Computed values

With r2SCAN with HSE06 band edges, we obtain for lithium replacing beryllium in La3BeAlS7 (P6_3) (at the chemical potential limit most favorable to the defect) a formation energy with Fermi level in mid gap of 0.54 eV.
With r2SCAN with HSE06 band edges, we obtain for sulfur replacing fluorine in ordered Ba0.25Sr0.75F2 (Pm-3m) (at the chemical potential limit most favorable to the defect) (remark: further charges may be stable) a formation energy with Fermi level in mid gap of 3.14 eV.
With HSE06, we obtain for arsenic replacing selenium in orthorhombic silicon(IV) selenide a zero phonon line (hole capture at charge -1) of 1.61 eV, a relaxation energy (hole capture at charge -1) of 0.31 eV, a mean phonon energy (hole capture at charge -1) of 51 meV, a classical barrier to nonradiative capture (hole capture at charge -1) of 1.36 eV, an emission peak if radiative (hole capture at charge -1) of 1.30 eV and an emission width at 300 K (hole capture at charge -1) of 0.34 eV.
Calculations on a neutral hydrogen vacancy defect in C14H12InN5O8 (Aea2) (8b lattice site, (x, y, z) = (0.04, 0.06, 0.65), H-rich chemical potential limit) with r2SCAN+rVV10 yield a formation energy of 2.18 eV.
With r2SCAN+rVV10, we obtain for a (001) slab of ordered Sb2Se2.25S0.75 (P-1) (2 Se termination above 2 Sb and Se, from the bulk band edges) an electron affinity of 4.22 eV.
With HSE06, we obtain for a (0001) slab of Co3InSnS2 (R-3m) (In termination above S, from the bulk band edges) an ionization potential of 5.13 eV.
Calculations on a (170) slab of BaSrZn3 (Cmcm) (Zn termination above BaZn) with r2SCAN+rVV10 yield a tensile surface stress averaged over directions of 0.1 N/m.
With r²SCAN, we obtain for SrWON2 (P1) a nearest neighbours (W–N) of 1.77 Å, a nearest neighbours (W–O) of 1.93 Å and a nearest neighbours (Sr–O) of 2.54 Å.
With r2SCAN+rVV10 with HSE06 band edges, we obtain for an aluminum-on-gallium antisite in InGaAlSb3 (Imm2) (at the chemical potential limit most favorable to the defect) a formation energy with Fermi level at valence band top (charge 0) of 0.00 eV.
With r2SCAN+rVV10, we obtain for RbNbOBr4 (C2) an exfoliation energy of 13.8 meV/Å², an exfoliation energy of 62 meV/atom, a layer ionisation energy of 7.43 eV and a layer electron affinity of 5.29 eV.
Calculations on molybdenum vacancy (Vac_Mo) diffusion in molybdenum hemicarbide (P-31m) (path: the easiest that leads in all three directions) with r2SCAN on a learned potential's paths yield a migration barrier in all three directions of 2.60 eV.
With r2SCAN+rVV10, we obtain for a (010) slab of Ba2BiAlS5 (Cmc2_1) (S termination above S) a surface energy of 0.70 J/m2.
With r2SCAN+rVV10, we obtain for a (110) slab of germanium(II) fluoride (Pnma) (Ge termination above F) a surface energy of 0.24 J/m2.
With r²SCAN, we obtain for a (112) slab of RhIr3 (I4/mmm) (RhIr3 termination above RhIr3) a surface energy of 2.48 J/m2.
Calculations on interstitial H in Mg3ZnO4 (Cm) (in the growth that favours it most) with r2SCAN with HSE06 band edges yield a formation energy with Fermi level at valence band top (charge +1) of -1.15 eV and a formation energy with Fermi level at valence band top (charge -1) of 6.30 eV.
With r²SCAN, we obtain for a (100) slab of La5Au2 (C2/c) (half a layer of La termination above La and Au) a surface energy of 0.90 J/m2.
Calculations on Hf vacancy in HfTiO4 (I-4m2) with r2SCAN with HSE06 band edges (remark: further charges may be stable; By its imaginary polar vibration the perfect crystal would distort at 0 K, and these numbers are for the undistorted form) yield a unpaired electrons (charge +2) of 2, a unpaired electrons (charge +1) of 1 and a unpaired electrons (charge -4) of 0.00.
With DD-RSH-CAM, we obtain for a bromine vacancy defect in LiSr2(CN2)Br3 (Fd-3m) a transition level above valence band (+1/0) of 5.02 eV, a transition level below conduction band (+1/0) of 1.69 eV, a transition level above valence band (0/-1) of 5.39 eV and a transition level below conduction band (0/-1) of 1.31 eV.
Calculations on W vacancy in scheelite SrWO4 (I41/a) with r2SCAN with HSE06 band edges yield a unpaired electrons (charge +2) of 2, a unpaired electrons (charge +1) of 1, a unpaired electrons (charge 0) of 0.00, a unpaired electrons (charge -1) of 1, a unpaired electrons (charge -3) of 1 and a unpaired electrons (charge -4) of 0.00.
Calculations on PmTh2Pd (Cmcm) with r²SCAN yield a volume of 28.9 Å³/atom.
With r²SCAN, we obtain for a (0001) slab of Li5In4 (P-3m1) (Li termination above In) an outer atoms move out from slab middle (Li) of -0.12 Å.
Calculations on a (010) slab of zinc tungsten oxide (P2/c) (2 O termination above Zn, from the bulk band edges) with HSE06 yield an electron affinity of 3.75 eV.
With r2SCAN+U, we obtain for a (100) slab of MnSc2O4 (Fd-3m) (half a layer of Mn termination above 2 O) a filled surface states above valence top of 0.51 eV, an empty surface states below conduction bottom of 0.55 eV and a tensile surface stress averaged over directions of -0.6 N/m.
With r2SCAN+rVV10, we obtain for a neutral indium vacancy defect in InSbSe2 (R-3m) (In-rich) a formation energy of 0.28 eV.